DFT results

Compound & Space group & Case & Method & Result \\
\hline
Y$_{3}$NiCu$_{2}$Al$_{3}$ & P31m, #157 & neutral interstitial Cu (Cu$_{i}$), calculated in a cell of 27 atoms & hybrid DFT (HSE06) & near-Fermi-level density of states (DOS, window half-width ≈ 0.4 eV) 0.483 states/eV per atom \\
Pt$_{2}$AuZn & P4/mmm, #123 & - & DFT (r2SCAN) & unit-cell parameter a 2.849 Å; unit cell dimension c 7.519 Å; D$_{calc}$ 17.75 g/cc; mean nearest-neighbour distance 2.687 Å; average distance from Pt to its 13 nearest neighbors 2.835 Å \\